With HISS + one-dimensional multiphonon theory with HSE06 coupling, we obtain for a Sr-on-Hf substitution (SrHf) in m-hafnia (net spin 1 μB at charge -1 and 0 μB at charge -2) (remark: one charge is never the lowest (negative U); the host also self-traps holes; from an extrapolated curve; near or past the s-wave limit, so it only shows fast capture; such values missed their lab check badly, and real capture can be far faster) a direct NMP hole capture cross section, 300 K, charge state -2 of 6.1e-14 cm². With BEEF-vdW on rescaled rev-vdW-DF2 geometries, we obtain for Hf_Si in CoSi(100) (Co/Si-terminated, site depth 3.0 Å) (remark: the same calculation in rev-vdW-DF2 missed its lab check on pure metals; the clean slab may be magnetic) a ΔE_sub (Hf from Hf(s), Si to Si(s)) of 0.97 eV.